Computed values

PBEsol predicts that HfO2: monoclinic HfO2 with 3 H added, in charge state +1, structure 8c69bd has an energy relative to the starting structure of -0.69 eV.